DFT results

At the revPBE level, aluminium iodide (P2_1/c, No. 14) (remark: it relaxed far from the starting structure) shows an energy of formation of -0.73 eV/atom. Experiment gives it a formation enthalpy of -310.2 kJ/mol (298 K).